formula; symmetry; method; volume [Å^3/atom]
rhombohedral CsSr4; R-3m; DFT-r2SCAN; 63.1